Computed values

crystal & system & method & remark & result \\
\hline
non-crystalline Al2O3 layer over a non-crystalline SiO2 underlayer & O atom (bonded to 3 Al at 1.78 to 1.85 Å; 2.5 Å from the defect's centre; 0.7 Å into the amorphous Al2O3 from the interface) at interstitial H (charge -1; 0.3 Å into the amorphous SiO2 from the interface) in a stack & HSE06 ΔSCF & atoms' shifts narrowly missed their lab check; one small model of the interface; includes a wider rearrangement of the stack; atoms move off their sites & core-level O 1s binding-energy shift (relative to the mean line inside the amorphous Al2O3 without the defect) -0.74 eV \\
amorphous InGaZnO4 & O atom (of a hydroxyl; neighbours Zn at 1.93 Å (which has 4 O), In at 2.08 Å (6 O); H at 0.986 Å; 0.99 Å from the defect) at interstitial H (charge +1; as a hydroxyl; nearest metals Zn at 2.5 Å, In at 2.6 Å, Ga at 3.0 Å, In at 3.0 Å and In at 3.2 Å), 1 eV broadening, energy scale calibrated to ZnO's measured peak & r2SCAN with a full core hole & not checked against measurements; a learned potential made the glass; includes a lasting rearrangement of the glass & peak cross-section of the O K-edge absorption (the only peak) 1.54 Mb \\
Si(100)-(2×1), with one H on each dimer atom, then modified (H replaced by Cl: 0.8 per nm²) & recoil ejection of SiCl from the surface, kick along the outward normal to the group SiCl as a whole, which has 3 Si-Si bonds to the surface and whose Si lies 1.94 Å below the highest atom, 1.18 nm² cell at 0 K & r2SCAN & this method missed its lab check on differences between elements' cohesive energies & frozen-atom removal energy (to take neutral SiCl far away with every atom frozen) 6.41 eV \\
bare wurtzite ZnO(10-10) & O atom (in ClMoO2; bonded to Mo) of the adsorbed product of the step MoO2Cl2 → MoO2Cl* + Cl*, coverage 0.75 per nm² & r2SCAN ΔSCF on r2SCAN+rVV10 geometries & its lab check passed, but had no case like this; the product may have lower forms & initial-state part of the O 1s shift (relative to the substrate's own line) 1.25 eV \\
wurtzite Ga0.75Sc0.25N with Gd on 4.17% of the cation sites & stress-free, one quasi-random Ga34Sc12Gd2N48 cell, uniform polarization reversal through the layered hexagonal structure & HSE06 on r2SCAN+rVV10 geometries & 4f levels left out & theoretical band gap (at the transition state) 2.59 eV \\
Ge(001)-(2×1) with all other surface sites capped by H & reaction Cl* + H* → HCl(g) (recombinative desorption) with one atom from each of two neighbouring top atoms that aren't dimerised (GeH-Cl and SnH-H), slab model with a 2.56 nm² lateral cell & transition-state theory on rev-vdW-DF2//r2SCAN+rVV10 & r2SCAN+rVV10 missed its lab check on barriers; a lower path may exist & log10 of the rate constant of crossing the barrier in s⁻¹ (300 °C) 1.4; log10 of the rate constant of crossing the barrier in s⁻¹ (400 °C) 3.2; log10 of the rate constant of crossing the barrier in s⁻¹ (500 °C) 4.5 \\
β-Si3N4 (0001) facet functionalized with NH2 at 6.0/nm² and NH at 6.0/nm² & Hf atom (in ClH4HfN2; bonded to 2 N and Cl, and to 4 N of the surface) of the adsorbed product of the step N-HfCl2(NH2)* + NH3 → N-HfCl(NH2)2* + HCl (earlier: HfCl4 binds at N-H and loses Cl as HCl, then NH3 replaces the grafted group's Cl with NH2, releasing HCl), θ = 0.67 nm⁻² & r2SCAN ΔSCF on r2SCAN+rVV10 geometries & not checked against measurements; the product may have lower forms; less sure for a transition metal in a compound & core-level Hf 4f7/2 binding-energy shift (relative to Hf bonded to 4 Cl in gaseous HfCl4) -4.78 eV; initial-state part of the Hf 4f7/2 shift (relative to Hf bonded to 4 Cl in gaseous HfCl4) -3.55 eV; final-state (screening) part of the Hf 4f7/2 shift (relative to Hf bonded to 4 Cl in gaseous HfCl4) -1.23 eV \\
gaseous Se(SiH3) & name: (silyl)selenium & r2SCAN-D4//ωB97X-D3(BJ) & not checked against measurements & vertical ionization energy 9.26 eV; adiabatic ionization energy 9.12 eV; vertical electron affinity 2.46 eV; adiabatic electron affinity 2.65 eV; anion vertical detachment energy 2.79 eV \\